Within HSE06, Ag₂CdGeS₄ in Pna2₁ is found to have a calculated band gap Eg of 2.0 eV. When it is measured, the band gap is 2.32 eV (orthorhombic, Pna2_1).

Within HSE06, BaHo2O4 in Pnma (remark: 4f levels left out) is found to have a calculated band gap Eg of 4.8 eV.

K₂InBi₂ in C2/m was studied in r2SCAN+rVV10, where its calculated band gap Eg equals 0.0 eV.

Y₄O₄S₃ in Amm2 was studied in DD-r2SCANH with spin-orbit coupling, where its calculated band gap Eg equals 3.6 eV.